transition-state theory on optB88-vdW//r2SCAN+rVV10 gives the reaction Mo(CO)6 → MoC6O6(NH2)* (in which the surface's Si-N bond parts, with what it took from the surface in brackets) at a full inhibitor layer of octylphosphonic acid (bound by OctPO3H2 + NH2* → PC8H18O3* + NH3; 4.3 per nm²), less one molecule per cell, on NH2/NH-terminated amorphous Si3N4 (4.3 NH2/nm², 4.3 NH/nm²) (1.16 nm² cell, gas at 10 Pa) (remark: not checked against measurements; from a constrained structure, not a true saddle; its edge-sharing tetrahedra may be unusually reactive; one patch of a glass that a learned potential made; the final products' energy is unknown; the reference layer relaxed to a lower form; the slab has a lower form; with estimated vibrations) a log10 of the net turnover frequency in s⁻¹ at 150 °C, neglecting competing reactions of -47.3, a log10 of the net turnover frequency in s⁻¹ at 250 °C, neglecting competing reactions of -38.3 and a log10 of the net turnover frequency in s⁻¹ at 350 °C, neglecting competing reactions of -32.2.
transition-state theory on ωB97M-V//r2SCAN+rVV10 gives the reaction Ru(cymene)(chd·H)* + H2 → RuH(cymene)(chd·H)* + H* (with that H on an atom that held the fragment) on amorphous Ta2O5 with 4.7 OH per nm², carrying the product of O-H* + Ru(cymene)(chd) → O-Ru(cymene)(chd·H)* (1.27 nm² cell, gas at 10 Pa) (remark: not checked against measurements; a by-product's leaving isn't counted; a lower path may exist; a product has no bond to the surface, and might desorb; one patch of a glass that a learned potential made; other bonds change too; the product can fall back, so it assumes a further step that takes 1 s; the slab has a lower form; with estimated vibrations) a log10 of the net turnover frequency in s⁻¹ at 150 °C, neglecting competing reactions of -7.4, a log10 of the net turnover frequency in s⁻¹ at 250 °C, neglecting competing reactions of -6.5, a log10 of the net turnover frequency in s⁻¹ at 350 °C, neglecting competing reactions of -7.2 and a log10 of the net turnover frequency in s⁻¹ at 450 °C, neglecting competing reactions of -7.7.
transition-state theory on rev-vdW-DF2//r2SCAN+rVV10 gives the reaction HfCp(NMe2)3 → Hf(C5H5)(NMe2)2* + NMe2* (HfCp(NMe2)3 = (cyclopentadienyl)tris(dimethylamido)hafnium) at a full inhibitor layer of 1-octanethiol (bound by OctSH → C8H17S* + ½ H2; 5.7 per nm²), less one molecule per cell, on Ru(0001) (clean surface) (1.57 nm² cell, gas at 10 Pa) (remark: not checked against measurements; from a constrained structure, not a true saddle; the final products' energy is unknown; the inhibitors move aside, over an unknown barrier; the reference layer relaxed to a lower form; with estimated vibrations) a log10 of the net turnover frequency in s⁻¹ at 150 °C, neglecting competing reactions of -71.9, a log10 of the net turnover frequency in s⁻¹ at 250 °C, neglecting competing reactions of -59.5 and a log10 of the net turnover frequency in s⁻¹ at 350 °C, neglecting competing reactions of -51.0.
transition-state theory on rev-vdW-DF2//r2SCAN+rVV10 predicts that the reaction Ru(tmm)(CO)3 → Ru(tmm)(CO)2* + CO* (Ru(tmm)(CO)3 = tricarbonyl(trimethylenemethane)ruthenium) at a full inhibitor layer of trimethoxy(propyl)silane (bound by Si(nPr)(OMe)3 → SiC6H15O3* + ½ H2; 1.4 per nm²) on bare Co(0001) (1.47 nm² cell, gas at 10 Pa) (remark: not checked against measurements; from a constrained structure, not a true saddle; the inhibitors move aside, over an unknown barrier; the product can fall back, so it assumes a further step that takes 1 s; with estimated vibrations) has a log10 of the net turnover frequency in s⁻¹ at 350 °C, neglecting competing reactions of 3.0.
transition-state theory on rev-vdW-DF2//r2SCAN+rVV10 gives the reaction Ta(NtBu)(NMe2)3 → C10H26N4Ta* + H* (by C-H scission; Ta(NtBu)(NMe2)3 = (tert-butylimido)tris(dimethylamido)tantalum) at a full inhibitor layer of butanethiol (bound by BuSH → C4H9S* + ½ H2; 6.1 per nm²), less one molecule per cell, on bare Cu(111) (1.48 nm² cell, gas at 10 Pa) (remark: not checked against measurements; a product has no bond to the surface, and might desorb; a surface atom is drawn up, over an unknown barrier; an unconfirmed saddle; assumes that the H is carried off; its electronic state is in doubt; with estimated vibrations) a log10 of the net turnover frequency in s⁻¹ at 150 °C, neglecting competing reactions of -31.0, a log10 of the net turnover frequency in s⁻¹ at 250 °C, neglecting competing reactions of -26.0 and a log10 of the net turnover frequency in s⁻¹ at 350 °C, neglecting competing reactions of -22.6.
transition-state theory on optB88-vdW//r2SCAN+rVV10 gives the reaction Ru(EtCp)2 → C14H17Ru* + H* (by C-H scission; Ru(EtCp)2 = bis(ethylcyclopentadienyl)ruthenium) on disordered RuO2 layer on Ru(0001), with 3.8 OH per nm² (a model of ruthenium's native oxide) (1.57 nm² cell, gas at 10 Pa) (remark: r2SCAN+rVV10 missed its lab check on sticking probabilities; a by-product's leaving isn't counted; an approximate top, which may be no true saddle; its electronic state is in doubt; one patch of a glass that a learned potential made; the product can fall back, so it assumes a further step that takes 1 s) a log10 of the net turnover frequency in s⁻¹ at 150 °C, neglecting competing reactions of 4.1, a log10 of the net turnover frequency in s⁻¹ at 250 °C, neglecting competing reactions of 3.1, a log10 of the net turnover frequency in s⁻¹ at 350 °C, neglecting competing reactions of 0.3 and a log10 of the net turnover frequency in s⁻¹ at 450 °C, neglecting competing reactions of -1.7.
transition-state theory on HSE06-D3(BJ)//r2SCAN+rVV10 gives the reaction Si-H* + Ru(dmbd)(CO)3 → Si-Ru(CO)3(dmbd·H)* (Ru(dmbd)(CO)3 = tricarbonyl(2,3-dimethylbutadiene)ruthenium) on OH/H-terminated Si(100)-(2×1) (one of each per dimer, all OH on the same side of the dimer row) (1.18 nm² cell, gas at 10 Pa) (remark: r2SCAN+rVV10 missed its lab check on sticking probabilities; the product can fall back, so it assumes a further step that takes 1 s; the saddle may be that of another motion; with estimated vibrations) a log10 of the net turnover frequency in s⁻¹ at 150 °C, neglecting competing reactions of -10.6, a log10 of the net turnover frequency in s⁻¹ at 250 °C, neglecting competing reactions of -10.6, a log10 of the net turnover frequency in s⁻¹ at 350 °C, neglecting competing reactions of -11.3 and a log10 of the net turnover frequency in s⁻¹ at 450 °C, neglecting competing reactions of -11.8.
transition-state theory on r2SCAN+rVV10 predicts that the reaction Si2H6 → SiH2(SiH3)* + H* (with one of the surface's OH pulled off it and onto the Si, so that the unit has no bond to the surface) on amorphous Al2O3 with 7.2 OH per 100 Å² of surface (1.11 nm² cell, gas at 10 Pa) (remark: this method missed its lab check on sticking probabilities; a lower path may exist; a product has no bond to the surface, and might desorb; includes a surface proton's move; one patch of a glass that a learned potential made; the product can fall back, so it assumes a further step that takes 1 s; the saddle may be that of another motion; the slab has a lower form; with estimated vibrations) has a log10 of the net turnover frequency in s⁻¹ at 150 °C, neglecting competing reactions of -10.2, a log10 of the net turnover frequency in s⁻¹ at 250 °C, neglecting competing reactions of -10.8, a log10 of the net turnover frequency in s⁻¹ at 350 °C, neglecting competing reactions of -11.2 and a log10 of the net turnover frequency in s⁻¹ at 450 °C, neglecting competing reactions of -11.5.
transition-state theory on rev-vdW-DF2//r2SCAN+rVV10 gives the reaction O-H* + B2H6 → O-B2H5* + H2 on amorphous HfO2 with 6.7 OH per 100 Å² of surface (1.19 nm² cell, gas at 10 Pa) (remark: this method missed its lab check on sticking probabilities; a lower path may exist; one patch of a glass that a learned potential made; other bonds change too) a log10 of the net turnover frequency in s⁻¹ at 150 °C, neglecting competing reactions of -1.8, a log10 of the net turnover frequency in s⁻¹ at 250 °C, neglecting competing reactions of -1.5, a log10 of the net turnover frequency in s⁻¹ at 350 °C, neglecting competing reactions of -1.2 and a log10 of the net turnover frequency in s⁻¹ at 450 °C, neglecting competing reactions of -1.0.
transition-state theory on HSE06-D3(BJ)//r2SCAN+rVV10 gives the reaction C6H6O3P* + H* → C6H6 + HO3P* at a full inhibitor layer of phenylphosphonic acid (bound by PhPO3H2 + OH* → PC6H6O3* + H2O; 3.4 per nm²) on amorphous SiO2 with 4.1 OH per 100 Å² of surface (1.45 nm² cell) (remark: r2SCAN+rVV10 missed its lab check on layers' densities and losses; one patch of a glass that a learned potential made; other bonds change too; the loss may only thin the layer; the slab has a lower form; with estimated vibrations) a log10 of the net turnover frequency in s⁻¹ at 150 °C, neglecting competing reactions of -27.6, a log10 of the net turnover frequency in s⁻¹ at 250 °C, neglecting competing reactions of -19.8, a log10 of the net turnover frequency in s⁻¹ at 350 °C, neglecting competing reactions of -14.6 and a log10 of the net turnover frequency in s⁻¹ at 450 °C, neglecting competing reactions of -10.8.
transition-state theory on r2SCAN+rVV10 gives the reaction [CH3S]* + MoCl5 → Cl* + [CH3S]MoCl4 at a full inhibitor layer of methanethiol (bound by MeSH → CH3S* + ½ H2; 6.2 per nm²) on bare (100) face of TiN (1.78 nm² cell, gas at 10 Pa) (remark: not checked against measurements; from a constrained structure, not a true saddle; its electronic state is in doubt; other bonds change too; the adsorbed precursor is ionized, so this holds only at about one per cell; with estimated vibrations) a log10 of the net turnover frequency in s⁻¹ at 550 °C, neglecting competing reactions of 1.0.
transition-state theory on rev-vdW-DF2//r2SCAN+rVV10 predicts that the reaction Ru(cymene)(chd·H)* + H2 → RuH(cymene)(chd·H)* + H* (with that H on an atom that held the fragment) on hydroxylated monoclinic ZrO2(-111), with 4.5 bridging OH per nm², carrying the product of O-H* + Ru(cymene)(chd) → O-Ru(cymene)(chd·H)* (1.33 nm² cell, gas at 10 Pa) (remark: not checked against measurements; a lower path may exist; the product can fall back, so it assumes a further step that takes 1 s; with estimated vibrations) has a log10 of the net turnover frequency in s⁻¹ at 150 °C, neglecting competing reactions of -12.3, a log10 of the net turnover frequency in s⁻¹ at 250 °C, neglecting competing reactions of -12.0, a log10 of the net turnover frequency in s⁻¹ at 350 °C, neglecting competing reactions of -11.8 and a log10 of the net turnover frequency in s⁻¹ at 450 °C, neglecting competing reactions of -11.6.